Crystal; Space group; Case; Theory; Remark; Result
magnesium lutetium oxide (MgLu3O); Pm-3m; -; MACE-MPA-0 (machine-learned potential); -; lowest optical phonon at the zone centre (negative if imaginary) 80.86 cm⁻¹
In5NSb4; I-4; -; SevenNet-0 (machine-learned potential); -; lowest optical phonon at the zone centre (negative if imaginary) 43.28 cm⁻¹
WAlO4; Cmmm; -; PET-OMAD-S (machine-learned potential); -; lowest optical phonon at the zone centre (negative if imaginary) 193.7 cm⁻¹
Ti3Mo3Ge2Si; P-62m; uniaxially strained by +2% along [0001], zero transverse strain; HSE06; -; lowest optical phonon at the zone centre (negative if imaginary) 104.5 cm⁻¹
silver vanadium telluride (Ag3VTe4); P-43m; (110) biaxial strain, ε∥ = +2%, ε⊥ = 0; PBEsol; -; lowest optical phonon at the zone centre (negative if imaginary) 37.71 cm⁻¹
intermetallic Pt4AgTiCu4; Pmmm; under an applied pressure of 10 GPa; PET-OMat-S (machine-learned potential); -; lowest optical phonon at the zone centre (negative if imaginary) 41.24 cm⁻¹
Sb2Se3; P-3m1; -; rev-vdW-DF2; -; lowest optical phonon at the zone centre (negative if imaginary) 52.68 cm⁻¹
chalcopyrite CdSnP2; I-42d; +4.5% shear strain between [110] and [001]; MACE-MPA-0 (machine-learned potential); -; lowest optical phonon at the zone centre (negative if imaginary) 51.65 cm⁻¹
lutetium copper gallium sulfide (LuCu2GaS4); I-4; -; HSE06; -; lowest optical phonon at the zone centre (negative if imaginary) 62.60 cm⁻¹
copper barium fluoride (CuBaF3); Pm-3m; -; PBEsol; -; lowest optical phonon at the zone centre (negative if imaginary) -110.9 cm⁻¹
GeBi2Se4; R-3m; under an applied pressure of 1 GPa; GFN1-xTB (tight binding); -; lowest optical phonon at the zone centre (negative if imaginary) -183.9 cm⁻¹
AlB3As4; R3m; at 20 GPa; PBEsol; -; lowest optical phonon at the zone centre (negative if imaginary) 38.35 cm⁻¹
CrTiSi3C5; P3m1; +0.5% biaxial strain in the (0001) plane; PBEsol; -; lowest optical phonon at the zone centre (negative if imaginary) 83.78 cm⁻¹
barium tin fluoride (BaSnF6); Cmme; -; HSE06; -; lowest optical phonon at the zone centre (negative if imaginary) -59.10 cm⁻¹
tantalum cobalt boride (TaCo2B4); Immm; -; r²SCAN; -; lowest optical phonon at the zone centre (negative if imaginary) 171.2 cm⁻¹
InGa3PSb3; Amm2; -; PBEsol; -; "lowest optical phonon at the zone centre (negative if imaginary) 24.86 cm⁻¹; mean lattice thermal conductivity at 300 K 6.238 W/(m K); mean lattice thermal conductivity at 300 K with a single isotope of each element 6.292 W/(m K)"
lithium silver bromide (Li3AgBr4); I-42m; -; SevenNet-0 (machine-learned potential); -; lowest optical phonon at the zone centre (negative if imaginary) 42.73 cm⁻¹
NbMo3CN3; P3m1; -; PBEsol; -; lowest optical phonon at the zone centre (negative if imaginary) 138.9 cm⁻¹
Sr4AsI5; C2/m; -; r²SCAN; -; lowest optical phonon at the zone centre (negative if imaginary) 28.85 cm⁻¹
cesium gallium cadmium bromide (CsGaCdBr6); P312; -; r²SCAN; -; lowest optical phonon at the zone centre (negative if imaginary) 36.00 cm⁻¹
BaBi2O4; C2/m; at 1.5 GPa; rVV10; -; lowest optical phonon at the zone centre (negative if imaginary) 44.14 cm⁻¹
lutetium niobium sulfide (LuNbS4); C2/c; -; r²SCAN; -; lowest optical phonon at the zone centre (negative if imaginary) 73.15 cm⁻¹
InSiTe3; P-31m; (0001) biaxial strain, ε∥ = +2.4%, ε⊥ = 0; HSE06+D3; -; lowest optical phonon at the zone centre (negative if imaginary) 32.07 cm⁻¹
intermetallic Sc2NiAl; P4/mmm; -; HSE06; -; lowest optical phonon at the zone centre (negative if imaginary) 120.7 cm⁻¹
hafnium zirconium nitride (HfZr2N); C2; -; r²SCAN; -; lowest optical phonon at the zone centre (negative if imaginary) 89.85 cm⁻¹
rubidium potassium magnesium oxide (RbKMgO2); I4mm; -; LDA; -; lowest optical phonon at the zone centre (negative if imaginary) 51.91 cm⁻¹
intermetallic LaPdGaAl; R3m; -; PBEsol; -; "lowest optical phonon at the zone centre (negative if imaginary) 91.99 cm⁻¹; resistivity from phonons at 300 K (in the basal plane) 24.78 μΩ cm; resistivity from phonons at 300 K (along c) 80.47 μΩ cm; electron-phonon coupling constant λ 0.438; electrons' mean free path at 300 K 5.774 nm"
intermetallic IrPtSn4; P4/mmm; (001) plane strained biaxially by +1.6%; SG4; -; lowest optical phonon at the zone centre (negative if imaginary) 85.05 cm⁻¹
intermetallic VW2; I4/mmm; +1.5% shear deformation between [001] and [110]; PBEsol; -; lowest optical phonon at the zone centre (negative if imaginary) 165.5 cm⁻¹
ordered Sr2Se0.5S2.5; Cm; -; r²SCAN+D3(BJ)-ATM; -; "lowest optical phonon at the zone centre (negative if imaginary) 55.32 cm⁻¹; mean electronic relative permittivity 5.899; long-wavelength refractive index (mean over directions) 2.429"
Ga3AlSbAs3; P3m1; -; r²SCAN; -; lowest optical phonon at the zone centre (negative if imaginary) 44.92 cm⁻¹
intermetallic PdNi2Ga; P4/mmm; (110) plane strained biaxially by -0.8%; HSE06; doubtful: it relaxed to a cell whose proportions differ from the given one's by over 8%; lowest optical phonon at the zone centre (negative if imaginary) 114.5 cm⁻¹